{"compound": "TiFeCu4O6", "space_group": "P1, no. 1", "method": "r2SCAN+U", "E(lowest collinear) − E(spin spiral) [meV per magnetic atom]": 0.0, "fraction of the spin-twist energy cost canceled by competing exchange interactions [%]": 10, "departure from collinearity between the closest mutually rotated neighbouring moments in the spiral [deg]": 0.00, "spin-spiral rotation angle per unit length [° per nm]": 0}
{"compound": "MnSr2O3", "space_group": "Pmn2_1, no. 31", "method": "r2SCAN", "E(lowest collinear) − E(spin spiral) [meV per magnetic atom]": 8.2, "pitch length of the magnetic spiral [Å]": 10, "departure from collinearity between the closest mutually rotated neighbouring moments in the spiral [deg]": 68, "spin-spiral rotation angle per unit length [° per nm]": 369}
{"compound": "Cd3IrO6", "space_group": "R-3", "method": "r2SCAN", "E(lowest collinear) − E(spin spiral) [meV per magnetic atom]": 0.0, "fraction of the spin-twist energy cost canceled by competing exchange interactions [%]": 15, "departure from collinearity between the closest mutually rotated neighbouring moments in the spiral [deg]": 0.00, "spin-spiral rotation angle per unit length [° per nm]": 0}
{"compound": "Ni4Co3MnSi4", "space_group": "P6_3/mmc, no. 194", "method": "r2SCAN", "E(lowest collinear) − E(spin spiral) [meV per magnetic atom]": 0.0, "spin-spiral rotation angle per unit length [° per nm]": 0, "departure from collinearity between the closest mutually rotated neighbouring moments in the spiral [deg]": 0.00}
{"compound": "PdCuO2", "space_group": "Pmna, no. 53", "method": "r2SCAN+U", "E(lowest collinear) − E(spin spiral) [meV per magnetic atom]": 0.0, "spin-spiral rotation angle per unit length [° per nm]": 0, "departure from collinearity between the closest mutually rotated neighbouring moments in the spiral [deg]": 0.00, "fraction of the spin-twist energy cost canceled by competing exchange interactions [%]": 45}
{"compound": "IrCo2Re", "space_group": "Cmcm, no. 63", "method": "r2SCAN", "E(lowest collinear) − E(spin spiral) [meV per magnetic atom]": 0.0, "spin-spiral rotation angle per unit length [° per nm]": 0, "departure from collinearity between the closest mutually rotated neighbouring moments in the spiral [deg]": 0.00}
{"compound": "Cu5O4", "space_group": "Cmmm, no. 65", "method": "r2SCAN+U", "E(lowest collinear) − E(spin spiral) [meV per magnetic atom]": 0.7, "spin-spiral rotation angle per unit length [° per nm]": 392, "pitch length of the magnetic spiral [Å]": 9, "departure from collinearity between the closest mutually rotated neighbouring moments in the spiral [deg]": 85}
{"compound": "GaFeZn7O10", "space_group": "R3m, no. 160", "method": "r2SCAN+U", "E(lowest collinear) − E(spin spiral) [meV per magnetic atom]": 15.8, "spin-spiral rotation angle per unit length [° per nm]": 374, "pitch length of the magnetic spiral [Å]": 10, "departure from collinearity between the closest mutually rotated neighbouring moments in the spiral [deg]": 60}
{"compound": "Li6FeCrC2O14P2", "space_group": "Pm, no. 6", "method": "r2SCAN+U", "E(lowest collinear) − E(spin spiral) [meV per magnetic atom]": 0.0, "departure from collinearity between the closest mutually rotated neighbouring moments in the spiral [deg]": 0.00, "spin-spiral rotation angle per unit length [° per nm]": 0}
{"compound": "Mn6NiMg7O14", "space_group": "R-3, no. 148", "method": "r2SCAN+U", "E(lowest collinear) − E(spin spiral) [meV per magnetic atom]": 1.4, "spin-spiral rotation angle per unit length [° per nm]": 321, "pitch length of the magnetic spiral [Å]": 11, "departure from collinearity between the closest mutually rotated neighbouring moments in the spiral [deg]": 88}
{"compound": "Cr2O5P", "space_group": "C2/c, no. 15", "method": "r2SCAN+U", "E(lowest collinear) − E(spin spiral) [meV per magnetic atom]": 0.0, "fraction of the spin-twist energy cost canceled by competing exchange interactions [%]": 15, "departure from collinearity between the closest mutually rotated neighbouring moments in the spiral [deg]": 0.00, "spin-spiral rotation angle per unit length [° per nm]": 0}
{"compound": "Fe10Mo2Dy", "space_group": "Immm, no. 71", "method": "r2SCAN", "E(lowest collinear) − E(spin spiral) [meV per magnetic atom]": 0.0, "departure from collinearity between the closest mutually rotated neighbouring moments in the spiral [deg]": 0.00, "spin-spiral rotation angle per unit length [° per nm]": 0}
{"compound": "Mn2Sc2O7", "space_group": "Fd-3m", "method": "r2SCAN", "E(lowest collinear) − E(spin spiral) [meV per magnetic atom]": 0.2}
{"compound": "Ni4CoAsTe2", "space_group": "R-3m, no. 166", "method": "r2SCAN", "E(lowest collinear) − E(spin spiral) [meV per magnetic atom]": 0.0, "spin-spiral rotation angle per unit length [° per nm]": 0, "departure from collinearity between the closest mutually rotated neighbouring moments in the spiral [deg]": 0.00}
{"compound": "AlIn3Fe2CoO10", "space_group": "R3m, no. 160", "method": "r2SCAN+U", "E(lowest collinear) − E(spin spiral) [meV per magnetic atom]": 9.0, "spin-spiral rotation angle per unit length [° per nm]": 361, "pitch length of the magnetic spiral [Å]": 10, "departure from collinearity between the closest mutually rotated neighbouring moments in the spiral [deg]": 60}
{"compound": "α-Cr2CaO4", "method": "r2SCAN+U", "E(lowest collinear) − E(spin spiral) [meV per magnetic atom]": 0.0, "spin-spiral rotation angle per unit length [° per nm]": 0, "departure from collinearity between the closest mutually rotated neighbouring moments in the spiral [deg]": 0.00, "fraction of the spin-twist energy cost canceled by competing exchange interactions [%]": 15}